Simulation summary

crystal & symmetry & method & volume per atom [Å^3/atom] \\
\hline
As$_{2}$LaMn$_{2}$NdTe$_{2}$ & P3m1 & r2SCAN+rVV10 & 28.7 \\